compound & space group & case & functional & remark & isotropic ⁷³Ge hyperfine coupling a [MHz] & axial ⁷³Ge hyperfine coupling b (A∥ = a + 2b) [MHz] \\
\hline
rutile germania & - & Au-on-Ge substitution, charge -1, spin 1, about D2h symmetry, nucleus: Ge with 6 O at 1.84 to 1.91 Å, 3.44 Å from the atom with the most spin, mean of 4 alike & HSE06 & the isotropic part lacks core polarization & -0.41 & -0.12 \\
diamond-cubic Ge & Fd-3m & B on Ge's site next to S on Ge's site, at the measured lattice, charge 0, spin 1/2, about Cs symmetry, nucleus: Ge with 4 Ge at 2.44 to 2.45 Å, 3.94 Å from the atom with the most spin, mean of 2 alike & PBEsol on HSE06 geometries & the isotropic part lacks core polarization & -12.3 & -0.77 \\
zinc-blende GeSi & F-43m & Cd-on-Si substitution, an ordered alloy, charge 0, spin 1, about C3v symmetry, nucleus: Ge with 3 Si at 2.37 Å and 1 Cd at 2.50 Å, 4.21 Å from the atom with the most spin & HSE06 & the ground state is unsure; probably depends on the cell's size; rough, as it's sensitive to the k-mesh; the isotropic part lacks core polarization & 4.82 & 0.36 \\